DFT results

According to r2SCAN+rVV10 with PBEsol's Born charges and ε∞, perovskite SrHfO3 with 1 Sc_Hf and 1 Ta_Hf substitutions in 8 formula units (lowest arrangement found, stress-free, space group P-1, pseudocubic axes a ≤ b ≤ c, single domain at 0 K and fixed strain) (remark: this method missed its lab check) has an average static permittivity ⟨ε_s⟩ of 30.0, an a-axis static dielectric constant of 28.9, a total (electronic + ionic) dielectric constant along b of 30.8 and a total (ionic + electronic) dielectric constant in the c direction of 30.3. According to DFT (PBEsol), P42/nmc-phase Hf0.5Zr0.5O2 whose cation sites are 3.12% Sr and whose O sites are 1.56% vacant, the vacancies compensating the dopant (polar-phase (111) in-plane lattice, ε_∥ = 0%, this phase in its lowest-energy epitaxial orientation, single quasirandom Zr16Hf15SrO63 supercell) (remark: the same calculation in r2SCAN+rVV10 missed its lab check) has an average low-frequency dielectric constant at constant strain of 52.1, a static ε^S_33 in the film frame, fourfold axis at ~55° to the film normal of 54.7, a minimum principal value of the static relative permittivity tensor at fixed strain of 22.1, an intermediate principal clamped static permittivity ε^S of 64.3 and a largest principal static ε_r at constant strain of 70.1. According to r2SCAN+rVV10, m-HfO2 (space group P21/c) with uncompensated oxygen vacancies at 3.12% of oxygen sites (clamping: polar-phase (001) plane at 0% biaxial strain, orientation: lowest in energy for this phase, cell: Hf32O62) (remark: not checked against measurements) has an average low-frequency dielectric constant at constant strain of 17.6, a strain-clamped static relative permittivity normal to the film, longest cell axis out of plane and unique twofold axis in plane of 14.7, a mean electronic dielectric constant of 5.04, a minimum principal value of the static relative permittivity tensor at fixed strain of 14.4, an intermediate principal clamped static permittivity ε^S of 18.9 and a largest principal static ε_r at constant strain of 19.6. According to DFT-LDA, HfO2 (polar orthorhombic Pca2₁) doped with Sr on 3.12% of the cation sublattice and charge-balanced by vacancies on 1.56% of O sites ((001) thin film under +1% biaxial strain, one quasirandom Hf31SrO63 supercell) (remark: not checked against measurements) has an average low-frequency dielectric constant at constant strain of 22.1, a static dielectric constant perpendicular to the film plane at constant strain of 22.3, a mean electronic dielectric constant of 5.10, an ε_11^S (static, a = long axis) of 19.9, an ε_22(0), electronic plus ionic, at fixed strain of 24.1 and a clamped static relative permittivity along the polar axis c of 22.3. At the r2SCAN+rVV10 level, Gd-doped m-Hf0.5Zr0.5O2 (P21/c), 12.5 cat% Gd, with 3.12% compensating O vacancies (polar-phase (001) in-plane lattice, ε_∥ = -2%, this phase in its lowest-energy epitaxial orientation, single quasirandom Hf14Zr14Gd4O62 supercell) (remark: not checked against measurements) shows an average low-frequency dielectric constant at constant strain of 17.6, a strain-clamped static relative permittivity normal to the film, longest cell axis out of plane and unique twofold axis in plane of 15.7, a mean electronic dielectric constant of 4.65, a minimum principal value of the static relative permittivity tensor at fixed strain of 15.5, an intermediate principal clamped static permittivity ε^S of 18.3 and a largest principal static ε_r at constant strain of 19.1. At the DFT (PBEsol) level, monoclinic P21/c Hf0.5Zr0.5O2 with 12.5% of the cation sites substituted by Mo and 6.25% left vacant for charge compensation (fully relaxed Zr14Hf12Mo4O64 supercell, one special quasi-random structure) shows an average low-frequency dielectric constant at constant strain of 21.8, a minimum principal value of the static relative permittivity tensor at fixed strain of 17.4, an intermediate principal clamped static permittivity ε^S of 23.7 and a largest principal static ε_r at constant strain of 24.4. According to DFT-LDA, P21/c-phase ZrO2 with 6.25% of cation sites Gd, 3.12% of cation sites Ge and 1.56% of O sites vacant to compensate charge (fully relaxed Zr29Gd2GeO63 supercell, one special quasi-random structure) has an average low-frequency dielectric constant at constant strain of 19.2, a minimum principal value of the static relative permittivity tensor at fixed strain of 16.0, an intermediate principal clamped static permittivity ε^S of 19.9 and a largest principal static ε_r at constant strain of 21.6. At the DFT (PBEsol) level, tetragonal (P42/nmc) Hf0.5Zr0.5O2 with Ti on 6.25% of the cation sites (stress-free, one quasi-random Hf15Zr15Ti2O64 cell) (remark: the same calculation in r2SCAN+rVV10 missed its lab check; the cell is held, and may deform if free; functionals disagree widely) shows an average low-frequency dielectric constant at constant strain of 60.9, a minimum principal value of the static relative permittivity tensor at fixed strain of 19.9, an intermediate principal clamped static permittivity ε^S of 76.7 and a largest principal static ε_r at constant strain of 86.2. According to r2SCAN meta-GGA, HfO2 (polar orthorhombic Pca2₁) doped with Gd on 6.25% of the cation sublattice and charge-balanced by vacancies on 1.56% of O sites ((111) thin film under +3% biaxial strain, one quasirandom Hf30Gd2O63 supercell) (remark: not checked against measurements) has an average low-frequency dielectric constant at constant strain of 29.7, a static dielectric constant perpendicular to the film plane at constant strain of 26.8, a mean electronic dielectric constant of 4.62, an ε_11^S (static, a = long axis) of 20.7, an ε_22(0), electronic plus ionic, at fixed strain of 30.8 and a clamped static relative permittivity along the polar axis c of 37.6. According to DFT-LDA, monoclinic (P21/c) Hf0.5Zr0.5O2 with Y on 6.25% of the cation sites and compensating vacancies on 1.56% of the O sites (clamped to the polar phase's (001) plane at -3% biaxial strain, in its own lowest orientation, one quasi-random Hf15Zr15Y2O63 cell) (remark: not checked against measurements) has an average low-frequency dielectric constant at constant strain of 17.1, a strain-clamped static relative permittivity normal to the film, longest cell axis out of plane and unique twofold axis in plane of 15.0, a mean electronic dielectric constant of 5.10, a minimum principal value of the static relative permittivity tensor at fixed strain of 14.9, an intermediate principal clamped static permittivity ε^S of 17.7 and a largest principal static ε_r at constant strain of 18.8. According to r2SCAN meta-GGA, P42/nmc-phase ZrO2 whose cation sites are 3.12% Ca and whose O sites are 1.56% vacant, the vacancies compensating the dopant (polar-phase (001) in-plane lattice, ε_∥ = 0%, this phase in its lowest-energy epitaxial orientation, single quasirandom Zr31CaO63 supercell) (remark: the same calculation in r2SCAN+rVV10 missed its lab check) has an average low-frequency dielectric constant at constant strain of 58.7, a static ε_zz at fixed strain, z along the film normal and the fourfold axis normal to z of 79.7, a minimum principal value of the static relative permittivity tensor at fixed strain of 19.2, an intermediate principal clamped static permittivity ε^S of 71.2 and a largest principal static ε_r at constant strain of 85.7. According to r2SCAN+rVV10, P42/nmc-phase Hf0.5Zr0.5O2 whose cation sites are 3.12% Mg and whose O sites are 1.56% vacant, the vacancies compensating the dopant (polar-phase (111) in-plane lattice, ε_∥ = +3%, this phase in its lowest-energy epitaxial orientation, single quasirandom Zr16Hf15MgO63 supercell) (remark: this method missed its lab check; the tetragonal cell is distorted, and is tetragonal only on average) has an average low-frequency dielectric constant at constant strain of 30.0, a static ε^S_33 in the film frame, fourfold axis at ~55° to the film normal of 24.5, a minimum principal value of the static relative permittivity tensor at fixed strain of 19.5, an intermediate principal clamped static permittivity ε^S of 31.0 and a largest principal static ε_r at constant strain of 39.5. According to r2SCAN meta-GGA, Hf0.5Zr0.5O2 (Pca2₁) doped with Ce at 6.25% of the cation sublattice ((001) thin film under -2% biaxial strain, one quasirandom Hf15Zr15Ce2O64 supercell) (remark: not checked against measurements) has an average low-frequency dielectric constant at constant strain of 23.1, a static dielectric constant perpendicular to the film plane at constant strain of 25.2, a mean electronic dielectric constant of 5.02, an ε_11^S (static, a = long axis) of 20.1, an ε_22(0), electronic plus ionic, at fixed strain of 24.1 and a clamped static relative permittivity along the polar axis c of 25.2. According to r2SCAN+rVV10, monoclinic HfO2 of space group P21/c with a cation-site Zr fraction of 50%, dopants filling adjacent cation planes in sequence normal to the polar phase's b axis (Hf16Zr16O64 periodic cell, no epitaxial constraint, relaxed lattice) has an average low-frequency dielectric constant at constant strain of 18.5, a minimum principal value of the static relative permittivity tensor at fixed strain of 15.1, an intermediate principal clamped static permittivity ε^S of 19.3 and a largest principal static ε_r at constant strain of 21.1. According to DFT-LDA, HfO2 in the tetragonal P42/nmc phase with 25% germanium substitution on the cation sublattice (fully relaxed Hf24Ge8O64 supercell, one special quasi-random structure) (remark: the same calculation in r2SCAN+rVV10 missed its lab check; the tetragonal cell is distorted, and is tetragonal only on average; the cell is held, and may deform if free) has an average low-frequency dielectric constant at constant strain of 38.3, a minimum principal value of the static relative permittivity tensor at fixed strain of 19.5, an intermediate principal clamped static permittivity ε^S of 30.9 and a largest principal static ε_r at constant strain of 64.4. According to r2SCAN+rVV10, ZrO2 (polar orthorhombic, No. 29) doped with Al and Ta on 3.12% and 3.12% of the cation sites respectively (fully relaxed Zr30AlTaO64 supercell, one special quasi-random structure) has an average low-frequency dielectric constant at constant strain of 25.5, an ε_11^S (static, a = long axis) of 21.2, an ε_22(0), electronic plus ionic, at fixed strain of 27.4 and a clamped static relative permittivity along the polar axis c of 28.0. According to DFT (PBEsol), RP Ba2ZrO4 (stress-free, space group P42/ncm, the ideal Ruddlesden-Popper cell's axes a ≤ b, single domain at 0 K and fixed strain) (remark: functionals give different space groups) has an average static permittivity ⟨ε_s⟩ of 40.0, an a-axis static dielectric constant of 49.5, a total (electronic + ionic) dielectric constant along b of 49.5 and a total (ionic + electronic) dielectric constant in the c direction of 20.9. At the DFT-LDA level, ZrO2 (polar orthorhombic Pca2₁) doped with Y on 6.25% of the cation sublattice and charge-balanced by vacancies on 1.56% of O sites ((111) thin film under +2% biaxial strain, one quasirandom Zr30Y2O63 supercell) (remark: not checked against measurements) shows an average low-frequency dielectric constant at constant strain of 28.4, a static dielectric constant perpendicular to the film plane at constant strain of 27.8, a mean electronic dielectric constant of 5.39, an ε_11^S (static, a = long axis) of 22.5, an ε_22(0), electronic plus ionic, at fixed strain of 29.5 and a clamped static relative permittivity along the polar axis c of 33.0. According to DFT (PBEsol), polar orthorhombic (Pca21) ZrO2 with Ce on 12.5% of the cation sites, with the dopants filling adjacent cation planes in turn, normal to the polar phase's c axis (stress-free, Zr28Ce4O64 cell) has an average low-frequency dielectric constant at constant strain of 30.4, an ε_11^S (static, a = long axis) of 25.1, an ε_22(0), electronic plus ionic, at fixed strain of 31.2 and a clamped static relative permittivity along the polar axis c of 35.0. According to HSE06 hybrid DFT, Sc,F-codoped polar orthorhombic ZrO2 (Pca2₁) with Sc on 3.12% of cation sites and F on 1.56% of anion sites (fully relaxed Zr31ScO63F supercell, one special quasi-random structure) has an average low-frequency dielectric constant at constant strain of 24.4, an ε_11^S (static, a = long axis) of 20.7, an ε_22(0), electronic plus ionic, at fixed strain of 26.1 and a clamped static relative permittivity along the polar axis c of 26.2. According to DFT-LDA, tetragonal (P42/nmc) Hf0.5Zr0.5O2 with Gd on 6.25% of the cation sites and compensating vacancies on 1.56% of the O sites (clamped to the polar phase's (111) plane at -1% biaxial strain, in its own lowest orientation, one quasi-random Hf15Zr15Gd2O63 cell) (remark: the same calculation in r2SCAN+rVV10 missed its lab check; functionals disagree widely) has an average low-frequency dielectric constant at constant strain of 43.4, a static ε^S_33 in the film frame, fourfold axis at ~55° to the film normal of 49.9, a minimum principal value of the static relative permittivity tensor at fixed strain of 26.0, an intermediate principal clamped static permittivity ε^S of 31.3 and a largest principal static ε_r at constant strain of 72.9. At the DFT-LDA level, monoclinic (P21/c) HfO2 with Y on 12.5% of the cation sites and compensating vacancies on 3.12% of the O sites, with the dopants filling adjacent cation planes in turn, normal to the polar phase's a axis (stress-free, Hf28Y4O62 cell) shows an average low-frequency dielectric constant at constant strain of 16.9, a minimum principal value of the static relative permittivity tensor at fixed strain of 14.2, an intermediate principal clamped static permittivity ε^S of 17.6 and a largest principal static ε_r at constant strain of 18.9. According to r2SCAN meta-GGA, monoclinic (P21/c) ZrO2 with N on 3.12% of the anion sites and H on 3.12% of the anion sites (Zr32O60N2H2 periodic cell, no epitaxial constraint, relaxed lattice) has an average low-frequency dielectric constant at constant strain of 19.9, a minimum principal value of the static relative permittivity tensor at fixed strain of 16.9, an intermediate principal clamped static permittivity ε^S of 20.9 and a largest principal static ε_r at constant strain of 21.8. According to DFT-LDA, Hf0.5Zr0.5O2 in space group Pca2₁ (No. 29) ((111) thin film under +3% biaxial strain, one quasirandom Hf16Zr16O64 supercell) (remark: not checked against measurements) has an average low-frequency dielectric constant at constant strain of 27.0, a static dielectric constant perpendicular to the film plane at constant strain of 25.2, a mean electronic dielectric constant of 5.32, an ε_11^S (static, a = long axis) of 22.1, an ε_22(0), electronic plus ionic, at fixed strain of 29.6 and a clamped static relative permittivity along the polar axis c of 29.2. At the DFT-LDA level, HfO2 (polar orthorhombic Pca2₁) doped with Y on 6.25% of the cation sublattice and charge-balanced by vacancies on 1.56% of O sites ((001) thin film under -1% biaxial strain, one quasirandom Hf30Y2O63 supercell) (remark: not checked against measurements) shows an average low-frequency dielectric constant at constant strain of 20.5, a static dielectric constant perpendicular to the film plane at constant strain of 21.5, a mean electronic dielectric constant of 5.09, an ε_11^S (static, a = long axis) of 18.2, an ε_22(0), electronic plus ionic, at fixed strain of 21.9 and a clamped static relative permittivity along the polar axis c of 21.5. At the r2SCAN+rVV10 level, ZrO2 in the tetragonal P42/nmc phase with 6.25% cerium substitution on the cation sublattice (polar-phase (001) in-plane lattice, ε_∥ = +2%, this phase in its lowest-energy epitaxial orientation, single quasirandom Zr30Ce2O64 supercell) (remark: this method missed its lab check; the tetragonal cell is distorted, and is tetragonal only on average) shows an average low-frequency dielectric constant at constant strain of 19.9, a static ε_zz at fixed strain, z along the film normal and the fourfold axis normal to z of 21.6, a minimum principal value of the static relative permittivity tensor at fixed strain of 15.7, an intermediate principal clamped static permittivity ε^S of 21.6 and a largest principal static ε_r at constant strain of 22.3. According to DFT (PBEsol), Si-substituted rutile TiO2 (1 Si_Ti per 8-f.u. cell) ((110) film with the in-plane lattice parameters of IrO2, Cm symmetry, ideal rutile axes ordered a ≤ b, one domain, cell shape and volume fixed, 0 K) (remark: the same calculation in r2SCAN+rVV10 missed its lab check; for one orientation of the dopants; the cell is polar, so this may be a frozen ferroelectric's response; undoped rutile TiO2 comes out much too soft) has an average static permittivity ⟨ε_s⟩ of 53.7, a static dielectric constant perpendicular to the film of 60.9, an a-axis static dielectric constant of 58.9, a total (electronic + ionic) dielectric constant along b of 58.9 and a total (ionic + electronic) dielectric constant in the c direction of 43.2. At the DFT (PBEsol) level, monoclinic (P21/c) Hf0.5Zr0.5O2 with Sc on 6.25% of the cation sites and Ta on 6.25% of the cation sites (stress-free, one quasi-random Hf14Zr14Sc2Ta2O64 cell) shows an average low-frequency dielectric constant at constant strain of 19.8, a minimum principal value of the static relative permittivity tensor at fixed strain of 16.2, an intermediate principal clamped static permittivity ε^S of 20.7 and a largest principal static ε_r at constant strain of 22.7. At the DFT-LDA level, tetragonal (P42/nmc) ZrO2 co-doped with 6.25 at.% Ga and 6.25 at.% Ta (cation basis) (fully relaxed Zr28Ga2Ta2O64 supercell, one special quasi-random structure) (remark: the same calculation in r2SCAN+rVV10 missed its lab check; the cell is held, and may deform if free) shows an average low-frequency dielectric constant at constant strain of 45.5, a minimum principal value of the static relative permittivity tensor at fixed strain of 19.6, an intermediate principal clamped static permittivity ε^S of 51.1 and a largest principal static ε_r at constant strain of 65.6. At the r2SCAN+rVV10 with PBEsol's Born charges and ε∞ level, TiO2 (rutile, 16 f.u.) with Sc-for-Ti substitution (×3) and interstitial Sc (×1) (lowest-energy arrangement identified, unstressed, P1, a ≤ b in the ideal rutile setting, single-domain constant-strain response at 0 K) (remark: this method missed its lab check; the rutile cell can't hold a distortion that may lower it; undoped rutile TiO2 comes out much too soft) shows an average static permittivity ⟨ε_s⟩ of 50.9, an a-axis static dielectric constant of 47.6, a total (electronic + ionic) dielectric constant along b of 47.2 and a total (ionic + electronic) dielectric constant in the c direction of 57.8. According to HSE06 hybrid DFT, HfO2 (polar orthorhombic Pca2₁) doped with Cr on 6.25% of the cation sublattice and charge-balanced by vacancies on 1.56% of O sites (fully relaxed Hf30Cr2O63 supercell, one special quasi-random structure) has an average low-frequency dielectric constant at constant strain of 20.3, an ε_11^S (static, a = long axis) of 18.0, an ε_22(0), electronic plus ionic, at fixed strain of 21.7 and a clamped static relative permittivity along the polar axis c of 21.2. At the DFT-LDA level, polar orthorhombic (Pca21) HfO2 with Ca on 3.12% of the cation sites and compensating vacancies on 1.56% of the O sites ((111) film at +3% biaxial strain, one quasi-random Hf31CaO63 cell) (remark: not checked against measurements) shows an average low-frequency dielectric constant at constant strain of 25.6, a static dielectric constant perpendicular to the film plane at constant strain of 24.7, a mean electronic dielectric constant of 5.08, an ε_11^S (static, a = long axis) of 21.4, an ε_22(0), electronic plus ionic, at fixed strain of 27.9 and a clamped static relative permittivity along the polar axis c of 27.4.